Simulation summary

| Compound | Space group | System | Theory | Remark | Result |
|---|---|---|---|---|---|
| monoclinic HfO₂ | P2₁/c, No. 14 | Nb(Hf) defect, total magnetic moment 1 μB for q = 0 and 2 μB for q = -1 | DFT (r2SCAN) | from an extrapolated curve; such barriers missed their lab check, and real ones can be far lower | classical electron trapping barrier from configuration-coordinate potential energy curves, defect charge 0 before capture 0.00 eV |
| bare p(2×2)-reconstructed Si₀.₅Ge₀.₅(100) surface with buckled dimers | - | one impact of a neutral 25 eV Ar atom, 0° off-normal, 0 K slab, initial line of flight 0.80 Å from Ge in the top layer and 1.81 Å from Ge at z = 1.5 Å, depth z positive into the slab from the outermost host atom | r2SCAN molecular dynamics | one trajectory, not a mean | Ek(slab) after 1.2 fs 0.00 eV; Ek(slab) after 7.1 fs 0.00 eV; Ek(slab) after 13.1 fs 0.00 eV; Ek(slab) after 19.2 fs 0.10 eV; Ek(slab) after 26.2 fs 2.47 eV; Ek(slab) after 28 fs 4.51 eV |